DFT results

crystal	space group	functional	formation energy relative to the convex hull [meV/atom]	cohesive energy [eV atom⁻¹]	crystallographic density Dx [g/cc]	spin-orbit-corrected formation energy per atom [eV atom⁻¹]
NaLaI4	P2/m	r2SCAN+rVV10	57	3.48	4.42	-1.600